clean Si(001)-(2×1) surface, band of the bend of GeH bonded to three Si (2 modes per cell) at the reacting site after the step H2O(g) → OH* + H* (at the two atoms of one dimer (bare Si and bare Ge)), 2.4 nm² supercell by DFT (PBEsol) (remark: not checked against measurements; the product may have lower forms) → IIR per cell (E ⊥ surface) 0.4 km/mol
OH-terminated α-cristobalite SiO2(101) with 4.9 single Si-OH groups per nm², band of the symmetric Ir-C stretch of CH bonded to two C and Ir (mixed with the skeletal bend at CH bonded to two C and Ir; one mode per cell) at the reacting site after the step O-H* + Ir(EtCp)(cod) → O-Ir(cod)* + EtCpH (cod = 1,5-cyclooctadiene), 1.6 nm² supercell by rev-vdW-DF2 (remark: not checked against measurements; the product may have lower forms) → IIR per cell (E ⊥ surface) 0.8 km/mol
amorphous InGaZnO4 with 6.9 OH per nm², band of the bend of OH bonded to Ga (the higher in wavenumber of 2 such; one mode per cell) at the reacting site before the step O-GaMe2* + H2O → O-GaMe(OH)* + CH4 (earlier: GaMe3 binds at O-H and loses Me as CH4), 1.2 nm² cell by r2SCAN+rVV10 (remark: not checked against measurements; one small patch, and a learned potential made the glass) → IIR per cell (E ⊥ surface) 17 km/mol
β-Si3N4(0001) with 6.0 NH2/nm² and 6.0 NH/nm², band of the antisymmetric Si-N stretch of NH bonded to two Si (2 modes per cell) at the reacting site before the step N-H* + HfBr4 → N-HfBr3* + HBr, 1.5 nm² supercell by DFT (PBEsol) (remark: not checked against measurements; less sure, as it couples to atoms that were held) → IIR per cell (E ⊥ surface) 4.6 km/mol
hydroxylated m-HfO2(-111) with 2.3 terminal and 2.3 bridging OH groups per nm², band of the antisymmetric Hf-O stretch of O bonded to three Hf and Mo (mixed with the Mo-O stretch of O bonded to three Hf and Mo; the highest in wavenumber of 3 such; one mode per cell) at the reacting site after the step O-MoF5* + H2O → O-MoF4(OH)* + HF (earlier: MoF6 binds at O-H and loses F as HF), 1.3 nm² supercell by DFT (PBEsol) (remark: not checked against measurements; other bonds also changed, which the equation doesn't show; the product may have lower forms; less sure, as it couples to atoms that were held; rough, from few k-points) → in-plane IR intensity per cell (x + y) 170 km/mol
bare Ru(0001), band of the antisymmetric deformation of CH3 bonded to Si (mixed with the antisymmetric deformation of CH3 bonded to Ru and Si; 2 modes per cell) at the reacting site after the step SiHMe3 → SiMe3* + H*, 1.0 nm² cell by DFT (PBEsol) (remark: not checked against measurements; the product may have lower forms) → IIR per cell (E ⊥ surface) 0.1 km/mol